β-Si3N4(0001) (6.0 NH2/nm², 6.0 NH/nm²), N atom (in a molecule with no bond to the surface; bonded to 2 C and Mo; accepting an H bond from N; one of 2 alike) of intact adsorbed Mo(NtBu)2(NMe2)2, coverage 0.67 × 10¹⁴ cm⁻² by HSE06 ΔSCF on r2SCAN+rVV10 geometries (remark: not checked against measurements) -> core-level N 1s binding-energy shift relative to N bonded to 2 C and Mo in gaseous Mo(NtBu)2(NMe2)2 -0.57 eV
3C-SiC crystal (F-43m) with 3.0×10²¹ titanium atoms per cubic centimeter incorporated on 6.25% of its carbon sites, ordered doping, neutral 3m-symmetry centers, lattice parameters constrained to undoped r2SCAN values, excluding spin-orbit coupling by LAK on r2SCAN geometries (remark: not checked against measurements; the conduction band edge is ill-defined) -> dopant-induced shift of the lowest CBM sublevel -0.937 eV, unfolded spectral weight of the lowest component of the split conduction band minimum 31 %, dopant-induced shift of the second-lowest CBM sublevel 0.335 eV, CB-edge spectral weight in the 2nd-lowest split level 47 %
ordered AlSb0.5As0.5 in P-4m2, no. 115, K(i), ordered alloy by DD-RSH-CAM + a hydrogenic model with r2SCAN's band mass (remark: a lower state may be missing; spin-orbit coupling matters here, and is left out; this method missed its lab check) -> (+/0) donor level above the valence band 1.40 eV, (+/0) donor level below the conduction band 0.02 eV
one He atom on free-standing monolayer h-BN with a divacancy by r2SCAN+rVV10 (remark: r2SCAN+rVV10 missed its lab check on the few such cases measured) -> transition-state energy E_TS for crossing the membrane, relative to the free gas 1.49 eV, E_ad at the equilibrium physisorption distance (negative means bound) -0.014 eV, E_a for membrane permeation (from the physisorbed state) 1.50 eV
amorphous phase of Na2Si2O5, reaction Na-O + NH3 → Na-NH2 + H-O of one molecule with one Na-O bond, for cleavage of one typical Na–O bond of length 2.28 Å, Na center bound to 5 O, departing O bound to 1 Si and 3 Na, angles at O of 86°, 99° and 134° to the bond by r2SCAN on r2SCAN+rVV10 geometries (remark: barely checked against measurements; a learned potential made the glass; other bonds change too; probably about 0.2 eV too low, to judge by coupled cluster on molecules; the search is unsure in glasses with a metal; includes the molecule's move from another atom, where it may react more easily) -> E_a (from the molecule's lowest state next to the bond) 1.60 eV
amorphous phase of GeSe, reaction Ge-Ge + H2 → Ge-H + H-Ge of one molecule with one Ge-Ge bond, at one representative 2.72 Å bond, attacked Ge coordinated to 2 Se and 1 Ge, leaving Ge coordinated to 2 Se and 2 Ge at 114°, 115° and 127° to that bond by r2SCAN+rVV10 (remark: barely checked against measurements; a learned potential made the glass; probably about 0.2 eV too low, to judge by coupled cluster on molecules) -> transition-state energy relative to the gas-phase molecule and pristine glass 1.16 eV, E_a (from the molecule's lowest state next to the bond) 1.14 eV
exchange reaction RuHF4(g) + BH3(g) → RuH2F3(g) + BH2F(g) by transition-state theory with Eckart tunneling on ωB97M-V//ωB97X-D3(BJ) (ωB97X-V for some structures) (remark: not checked against measurements; in ωB97M-V at 300 °C it's limited by collisions, so only an upper bound; a lower saddle may exist; needs a change of spin, so may be far slower; overstated, as the saddle lies below the reactants; a path in another spin may be far faster) -> log10 of the high-pressure-limit rate constant (cm³ molecule⁻¹ s⁻¹) at 100 °C on the quartet surface -9.2, log10 of the high-pressure-limit rate constant (cm³ molecule⁻¹ s⁻¹) at 200 °C on the quartet surface -9.2, log10 of the high-pressure-limit rate constant (cm³ molecule⁻¹ s⁻¹) at 300 °C on the quartet surface -9.3, log10 of the high-pressure-limit rate constant (cm³ molecule⁻¹ s⁻¹) at 400 °C on the quartet surface -9.5
amorphous indium gallium zinc oxide with an atomic ratio of In:Ga:Zn = 2:1:3, In atom (bonded to 5 O at 2.10 to 2.54 Å), defect-free, melt-quenched sample 4 by LAK on r2SCAN geometries (remark: such values missed their lab check, which had only other elements; a learned potential made the glass) -> quadrupole coupling constant C_Q of ¹¹⁵In -85 MHz
SiHCl3* → SiHCl2* + Cl* on Ni/Si-terminated NiSi(111) with 1.3 iPr-amd per nm², 1.54 nm² cell, iPr-amd: N,N'-diisopropylacetamidinate by r2SCAN+rVV10//rev-vdW-DF2 (remark: the same calculation in rev-vdW-DF2 missed its lab check on clean surfaces' barriers; a lower path, on which other bonds change too, may exist; the clean surface was searched harder than the layer; the clean surface's cell may differ in width) -> transition-state destabilization relative to the clean surface, both energies referenced to the gas (positive = less stable) 0.57 eV
sapphire (Al2O3), F(O)–F(O), charge -1, spin 1/2, about C1 symmetry, nucleus: Al with 5 O at 1.89 to 2.07 Å, 2.61 Å from the atom with the most spin by r2SCAN on HSE06 geometries (remark: this charge is never the stable one) -> ²⁷Al C_Q -8.50 MHz, Voronoi spin population of the atom 0.188 electrons
2H-AlN, S(N)–Zn(Al), charge +1, spin 1/2, about Cs symmetry, nucleus: S with 3 Al at 2.19 to 2.27 Å and 1 Zn at 2.23 Å, part of the defect, 3.22 Å from the atom with the most spin by PBEsol on HSE06 geometries -> C_Q(³³S) -3.52 MHz, Voronoi spin population of the atom 0.038 electrons
initially bare bixbyite Y2O3(111) surface at an adsorbed HCl coverage of 9.3 nm⁻², 1.94 nm² supercell by HSE06//r2SCAN+rVV10 (remark: a rebuilt layer, which a real surface needn't reach) -> E_CBM − E_vac for the slab's top half -2.32 eV
the reaction HCO* → CO* + H* on Al/Cu-terminated η2-CuAl(001) (axes b < c < a) by r2SCAN+rVV10//rev-vdW-DF2 (remark: not checked against measurements) -> reaction energy relative to isolated adsorbed species, without coadsorbate interactions 0.79 eV
gas-phase dissociation Hf(vinyl)(NMe2)3 → Hf(NMe2)3 + C2H3 by PBE0-D3(BJ)//ωB97X-D3(BJ) (remark: not checked against measurements) -> bond cleavage energy at 0 K 3.77 eV
aqueous-phase scission of the gallium–oxygen bond in Ga(OH)F(H2O)-OGa(OH)2(H2O) (a molecular model for Ga2O3) by HCl, extra explicit H2O: 3, etchant: 1 mol/L, preassociated, pathway: metal binds incoming ligand first by r2SCAN-D4/SMD//B3LYP-D4 (remark: this method missed its lab check; includes the metal's uptake of water; the metal may hold too few waters; forms with a further bridge, which can be much lower, were left out) -> ΔG of the reactant complex vs. separated reactants (25 °C) -62.8 kJ mol⁻¹, Gibbs free energy of the first transition state (Ga-Cl bond formation) relative to the separated reactants at 25 °C -27.6 kJ mol⁻¹, G_rel of the intermediate after coordination of a new non-water ligand to the metal and before bond cleavage (25 °C, reference: separated reactants) -60.9 kJ mol⁻¹, ΔG(isolated reactants → transition state 2) for cleavage of the Ga–O bond at 25 °C -23.7 kJ mol⁻¹
one excess Ta atom in organosilicate low-k dielectric (SiCOH) with 1/4 of bridges as CH2, charge state 0, averaged over the lowest-energy site in each cell by r²SCAN (remark: this method missed its lab check; the glass is a bond-switching model) -> first-neighbour distance of the Ta atom 1.81 Å
rhombohedral AlLaO3, Ca(La)–Mg(Al), charge state 0 by r²SCAN (remark: such values missed their lab check) -> initial-state ΔBE(O 1s) vs. defect-free crystal (single atom at r = 3.1 Å from defect center) -0.16 eV, initial-state O 1s BE shift vs. pristine bulk (one atom at 3.2 Å from the defect center, lower-valued of 2 distinct environments there) -0.34 eV, initial-state O 1s core-level shift (CLS, binding-energy scale) from pristine bulk for one atom in the shell 3.2 Å from the defect center, higher in value of the shell's 2 site classes -0.05 eV, initial-state ΔBE(O 1s) vs. defect-free crystal (single atom at r = 3.3 Å from defect center) -0.31 eV, initial-state ΔBE(O 1s) vs. defect-free crystal (single atom at r = 4.0 Å from defect center) -0.09 eV, initial-state O 1s BE shift vs. pristine bulk (one atom at 4.1 Å from the defect center, lower-valued of 2 distinct environments there) -0.05 eV
V_O + N near the interface of amorphous HfO2 on single-layer WS2, d_int = 1.1 Å (in a-HfO2, from interface #1) by HISS (remark: one site in one model; a metastable level in HSE06; the defect moves or rebonds away from this site; the same calculation in HSE06 missed its lab check) -> E(+3/+2) − E_v, 1L-WS2 0.41 eV, E(+2/+1) − E_v, 1L-WS2 0.35 eV
low quartz (O2Si), S(O)–H(i), charge 0, spin 1/2, about C1 symmetry, nucleus: S with 2 Si at 2.08 to 2.09 Å and 1 H at 2.21 Å, part of the defect, 2.21 Å from the atom with the most spin by HSE06 (remark: this charge is never the stable one; the isotropic part lacks core polarization) -> smallest-magnitude principal value of the ³³S hyperfine tensor 10.1 MHz, ³³S A-tensor eigenvalue with the middle absolute value 10.4 MHz, ³³S principal hyperfine coupling constant of largest magnitude 58.8 MHz
amorphous oxide of In and Zn in the atomic ratio 1:1, Zn atom (bonded to 4 O at 1.97 to 2.02 Å), defect-free, melt-quenched sample 6 by r2SCAN with semicore states (remark: such values missed their lab check; a learned potential made the glass) -> ⁶⁷Zn C_Q -9.2 MHz
Sr-substituted m-phase Hf0.5Zr0.5O2 (P21/c) with a Sr cation fraction of 3.12% and a compensating O-vacancy fraction of 1.56%, polar-phase (111) in-plane lattice, ε_∥ = 0%, this phase in its lowest-energy epitaxial orientation, single quasirandom Zr16Hf15SrO63 supercell by HSE06 on r2SCAN+rVV10 geometries (remark: not checked against measurements; the monoclinic phase is strongly distorted) -> E_HOMO − E_HOMO(polar Pca2_1 film), anion-aligned -0.06 eV, anion-aligned conduction band edge, with the polar Pca21 film's conduction band edge as zero 0.12 eV
adsorbate-free GaP(110), etch step (*F)(*PF)GaF2 → the surface without it + GaF3(g) (GaF3 leaving; once the site has reacted with 3 F2), 1.25 nm² supercell by HSE06-D3(BJ)//r2SCAN+rVV10 (remark: not checked against measurements) -> ΔE_rxn (to separated products) 1.86 eV, reaction energy of the product desorption step 1.91 eV
single tantalum adatom on the clean (100) surface of germanium with a p(2×2) buckled-dimer reconstruction by r2SCAN+rVV10 (remark: may depend on the cell and k-mesh) -> nearest Ge neighbor distance in the transition-state geometry of the most favorable hop 2.46 Å, height above the topmost atom of the clean surface at the saddle point of the lowest-barrier hop 0.83 Å, Bader partial charge at the lowest-barrier hop's transition state 0.79 e, abs(μ_spin) on the adatom (Hirshfeld, easiest-hop saddle) 1.92 μ_B
bare β-Ga2O3(010), Cl atom (bonded to Hf; Cl-Hf 2.36 Å) of intact adsorbed HfCl4, coverage 0.73 per nm² by HSE06 ΔSCF on r2SCAN+rVV10 geometries (remark: its lab check passed, but had no case like this; the surface is metastable, as it has a lower form; at best metastable, as a reacted form is lower; a bond of the surface opens) -> Cl 2p3/2 binding energy (referenced to the vacuum level of the adsorbate-free surface, calibrated to one measured line) 204.10 eV
zincblende InP, Be(In)–Si(In), charge 0, Cs symmetry, local vibrational mode: the 10th highest of 12 found about its light atoms, in a phonon gap by r²SCAN (remark: further local modes may be missing; the cell may be too small) -> squared amplitude of the normalized mass-weighted eigenvector on a P atom 2.24 Å from the defect Be 0.29, squared amplitude of the normalized mass-weighted eigenvector on a P atom 2.31 Å from the defect Be 0.24, kinetic energy distribution (KED) fraction for the Be atom in the defect 0.11, squared amplitude of the normalized mass-weighted eigenvector on a P atom 2.33 Å from the defect Si 0.10
gaseous SiEt(NMe2)3, name: tris(dimethylamino)(ethyl)silane by binary-encounter-Bethe (BEB) theory on G0W0 levels//ωB97X-D3(BJ) (remark: not checked against measurements) -> total ionization cross section at an incident electron energy of 8 eV 0.0173 Å², total ionization cross section at an incident electron energy of 10 eV 0.848 Å², total ionization cross section at an incident electron energy of 12 eV 1.99 Å², total ionization cross section at an incident electron energy of 15 eV 5.32 Å², total ionization cross section at an incident electron energy of 20 eV 13.3 Å², total ionization cross section at an incident electron energy of 30 eV 24.8 Å²
ordered Hf0.5Zr0.5O2 in Pc, no. 7, Al(Hf)–Ta(Hf), polar orthorhombic phase, Hf and Zr in alternate (001) planes, charge +1, spin 1/2, about C1 symmetry, nucleus: Ta with 7 O at 1.92 to 2.28 Å, part of the defect, 4.18 Å from the atom with the most spin by DD-PBE0 on HSE06 geometries (remark: transition-metal guests' couplings missed their lab check; the isotropic part lacks core polarization) -> ¹⁸¹Ta anisotropic hyperfine parameter b (A∥ = a + 2b) 0.34 MHz
a shorted capacitor of polar (Pca21) ZrO2 (001) between Ti-ended TiN(111) electrodes, 8 cation planes thick, rock-salt TiN strained to fit the film, abrupt single-domain model, polarization counted from cubic fluorite, with 1/2 O removed and 1/2 F added for each outermost cation at its top interface, polarized away from the top interface by PBEsol on r2SCAN+rVV10 geometries (remark: not checked against measurements; a band edge is near the Fermi level in r2SCAN+rVV10, so carriers may spill into the film; electrons in the film probably pin an interface's barrier; a band edge is near the Fermi level in r2SCAN+rVV10, so carriers may spill into the film in the reference capacitor; electrons in the film probably pin an interface's barrier in the reference capacitor) -> Δ(E_CBM − E_F) at the top interface relative to the stoichiometric termination -0.07 eV
monoclinic O2Zr, Si(Zr)–V(O), charge -1, spin 1/2, on the O site with 3 Zr at a mean 2.09 Å, about C1 symmetry, nucleus: Zr with 6 O at 2.03 to 2.20 Å, 3.45 Å from the atom with the most spin by PBEsol on HSE06 geometries (remark: the isotropic part lacks core polarization) -> axial hyperfine parameter b of ⁹¹Zr (defined by A∥ = a + 2b) -2.32 MHz
low-density a-InGaZnO4 model with ρ = 4.75 g·cm⁻³, In atom (with a share of the trapped electrons; neighbours O at 2.13, 2.14, 2.14, 2.19 and 2.38 Å; nearest metal Zn at 2.88 Å; 2.39 Å from the defect) at an O vacancy holding one H (charge -1; as H on metal; the missing O was bonded to 2 In, 1 Ga and 1 Zn; nearest metals In at 1.7 Å, Ga at 2.0 Å, In at 2.4 Å, Zn at 2.7 Å and Zn at 3.4 Å) by LAK on r2SCAN geometries (remark: such values missed their lab check, which had only other elements; a learned potential made the glass; it may ionize in a larger cell; metals trap two of the electrons, and in HSE06 such forms are almost never as stable as charge +1) -> quadrupole coupling constant C_Q of ¹¹⁵In 168 MHz, electric field gradient asymmetry parameter 0.08
aqueous-phase scission of the gallium–arsenic bond in Ga(OH)2(H2O)-AsH2 (a molecular model for GaAs) by HF, no further explicit waters, etchant at 1 mol/L, a path on which the metal first binds the new group by PBE0-D3(BJ)/SMD//B3LYP-D4 (remark: this method missed its lab check; includes the metal's uptake of water; the metal may hold too few waters) -> ΔG of the reactant complex vs. separated reactants (25 °C) -16.7 kJ mol⁻¹, relative free energy of the first TS at 25 °C (Ga–F formation, Ga–O rupture and H transfer, separated reactants taken as zero) 21.1 kJ mol⁻¹, free energy of intermediate 1 (bond not yet cleaved, new ligand other than water bound to the metal) at 25 °C with respect to the separated reactants -41.2 kJ mol⁻¹, Gibbs free energy of TS2 (2 H transfers) relative to the separated reactants at 25 °C 36.4 kJ mol⁻¹, Gibbs free energy of the second intermediate (bond intact, new non-water ligand on the metal) relative to the separated reactants at 25 °C -15.6 kJ mol⁻¹, ΔG of the product complex vs. separated reactants (25 °C) -13.7 kJ mol⁻¹
amorphous MgAl2O4 with one added Ni atom, charge state 0, averaged over the lowest-energy site in each cell by HSE06 on r2SCAN geometries (remark: not checked against measurements; a learned potential made the glass; an electronic state is unsure) -> E_sol vs. isolated Ni atom -1.24 eV